DFT (PBE) run on WC-type NbN, hafnium on the niobium site (HfNb), 1 in 18 finished: substitution energy E_sub = -0.33 eV
SCAN run on NbO (space group Pm-3m), Bi substituting for Nb, 1 in 12 (remark: doubtful: it includes the strain energy of another functional's geometry) finished: substitution energy E_sub = 4.61 eV
DFT (PBEsol) run on chalcopyrite ZnGeAs2 (space group I-42d), Se substituting for As, 1 in 16 (remark: doubtful: it includes the strain energy of another functional's geometry) finished: substitution energy E_sub = 0.10 eV
DFT (PBE) run on TiNbInC (space group #187), chlorine on the carbon site (ClC), 1 in 8 finished: substitution energy E_sub = 2.82 eV
DFT (PBEsol) run on NaYS2 (space group #166), magnesium on the yttrium site (MgY), 1 in 7 (remark: doubtful: it includes the strain energy of another functional's geometry) finished: substitution energy E_sub = 3.93 eV
rev-vdW-DF2 run on NbWSe3Te (space group #156), arsenic on the selenium site (AsSe) (site 3 of 3), under -1% of biaxial strain in the (0001) plane, 1 in 12 finished: substitution energy E_sub = 1.41 eV
r2SCAN+D3(BJ) run on Ba2ZrTiO6 (space group #225), chlorine on the oxygen site (ClO), 1 in 24 finished: substitution energy E_sub = 4.02 eV
PET-OMat-S (machine-learned potential) run on SnGeSb2Te5 (space group Cm), Cl substituting for Te (site 2 of 5), 1 in 20 finished: substitution energy E_sub = -1.17 eV
DFT (PBE) run on Hf2CH (space group #166), boron on the carbon site (BC), 1 in 7 (remark: doubtful: it includes the strain energy of another functional's geometry) finished: substitution energy E_sub = 0.73 eV
r2SCAN meta-GGA run on SnGe7Se8 (space group Cm), Bi substituting for Se (site 6 of 6), 1 in 16 (remark: doubtful: it includes the strain energy of another functional's geometry) finished: substitution energy E_sub = 1.92 eV
DFT (PBE) run on MoSeTe (space group P-6m2), Bi substituting for Mo (next to 6 Te), 1 in 8 (remark: doubtful: it includes the strain energy of another functional's geometry) finished: substitution energy E_sub = 3.67 eV
PBE+D3(BJ) run on WSeTe (space group #186), antimony on the selenium site (SbSe), 1 in 8 finished: substitution energy E_sub = 1.90 eV